Calculated properties

## bare Ru(0001), reaction HfCl4 → HfCl3* + Cl* at a full inhibitor layer of pentanenitrile (bound by BuCN → C5H8N* + ½ H2; 2.5 per nm²), less one molecule per cell,, 1.57 nm² cell
optB88-vdW//r2SCAN+rVV10 results
remark: not checked against measurements; other bonds change too
ETS − E(separated reactants): -2.83 eV
ETS − EIS, with the adsorbed state as initial state (IS): 0.31 eV
transition-state energy difference between the inhibited and uninhibited surfaces (inhibited − uninhibited, each at its best site): -0.58 eV
reaction energy from the separated reactants to the adsorbed products: -2.86 eV

## a-HfO2 with an OH site density of 6.7 sites/nm², reaction Hf(NMe2)4 → HfC8H24N4(H)* (in which the surface's O-H bond parts, with what it took from the surface in brackets; Hf(NMe2)4 = tetrakis(dimethylamido)hafnium) at a full inhibitor layer of pyrrole (bound by pyrrole + OH* → C4H4N* + H2O; 3.3 per nm²), simulation cell cross-section 1.19 nm²
HSE06-D3(BJ)//r2SCAN+rVV10 results
remark: not checked against measurements; from a constrained structure, not a true saddle; one patch of a glass that a learned potential made; the top may be a constrained point on the way into the layer
ETS − E(separated reactants): -0.74 eV
transition-state energy difference between the inhibited and uninhibited surfaces (inhibited − uninhibited, each at its best site): 1.73 eV

## amorphous SiO2 with 4.1 OH per nm², reaction O-H* + Ru(cymene)(chd) → O-Ru(cymene)(chd·H)* (Ru(cymene)(chd) = (1,3-cyclohexadiene)(p-cymene)ruthenium) at a full inhibitor layer of acetic acid (bound by AcOH + OH* → C2H3O2* + H2O; 3.4 per nm²), less one molecule per cell,, 1.45 nm² cell
ωB97M-V//r2SCAN+rVV10 results
remark: not checked against measurements; an unconfirmed saddle; one patch of a glass that a learned potential made; the slab has a lower form
ETS − E(separated reactants): -0.24 eV
ETS − EIS, with the adsorbed state as initial state (IS): 0.79 eV
transition-state energy difference between the inhibited and uninhibited surfaces (inhibited − uninhibited, each at its best site): 0.51 eV

## a-Si3N4 slab terminated by NH2 (4.3 nm⁻²) and NH (4.3 nm⁻²), reaction [C5H7O2]* + Ru(chd)(CO)3 → [C5H7O2]Ru(chd)(CO)2* + CO (Ru(chd)(CO)3 = tricarbonyl(1,3-cyclohexadiene)ruthenium) at a full inhibitor layer of acetylacetone (enol) (bound by Hacac + NH2* → C5H7O2* + NH3; 3.4 per nm²), less one molecule per cell,, simulation cell cross-section 1.16 nm²
optB88-vdW//r2SCAN+rVV10 results
remark: not checked against measurements; a lower path may exist; from a constrained structure, not a true saddle; its edge-sharing tetrahedra may be unusually reactive; one patch of a glass that a learned potential made; the slab has a lower form
ETS − E(separated reactants): 0.87 eV
ETS − EIS, with the adsorbed state as initial state (IS): 1.86 eV

## a-Al2O3 with an OH site density of 7.2 sites/nm², reaction O-[C3H7Cl2Si]* + MoCl5 → O-MoCl4* + [C3H7Cl2Si]Cl at a full inhibitor layer of trichloro(propyl)silane (bound by Si(nPr)Cl3 + H* → SiC3H7Cl2* + HCl; 2.7 per nm²), less one molecule per cell,, simulation cell cross-section 1.11 nm²
r2SCAN+rVV10 results
remark: not checked against measurements; an unconfirmed saddle; one patch of a glass that a learned potential made; the slab has a lower form
ETS − E(separated reactants): 0.27 eV
ETS − EIS, with the adsorbed state as initial state (IS): 1.64 eV

## hydroxylated (-111) surface of monoclinic ZrO2, with 4.5 bridging OH groups per nm², reaction [C4H10O3P]H* + MoO2Cl2 → [C4H10O3P]MoOCl2(OH)* at a full inhibitor layer of butylphosphonic acid (bound by BuPO3H2 + OH* → PC4H10O3* + H2O; 4.5 per nm²), less one molecule per cell,, simulation cell cross-section 1.33 nm²
rev-vdW-DF2//r2SCAN+rVV10 results
remark: not checked against measurements; an unconfirmed saddle; the reference layer relaxed to a lower form
ETS − E(separated reactants): 0.72 eV
ETS − EIS, with the adsorbed state as initial state (IS): 1.24 eV

## bare W(110), reaction Mo(C6H6)2 → C12H11Mo* + H* (by C-H scission) at a full inhibitor layer of bis(dimethylamino)dimethylsilane (bound by SiMe2(NMe2)2 → SiC4H12N* + C2H6N*; 1.3 per nm²), less one molecule per cell,, 1.48 nm² cell
rev-vdW-DF2//r2SCAN+rVV10 results
remark: not checked against measurements; a structure isn't fully relaxed
ETS − E(separated reactants): -3.16 eV
transition-state energy difference between the inhibited and uninhibited surfaces (inhibited − uninhibited, each at its best site): 0.03 eV
reaction energy from the separated reactants to the adsorbed products: -3.81 eV

## amorphous Nb2O5, reaction Nb-O + H2O → Nb-OH + H-O of one molecule with one Nb-O bond, at one 2 Å bond picked as typical, with the attacked Nb bonded to 6 O, and the leaving O to 2 Nb at an angle of 163° to the bond
r2SCAN+rVV10 results
remark: barely checked against measurements; a learned potential made the glass; other bonds change too; probably about 0.2 eV too low, to judge by coupled cluster on molecules; the search is unsure in glasses with a metal; the attacked bond doesn't fully break
E(TS) − E(free molecule) − E(empty glass): 0.46 eV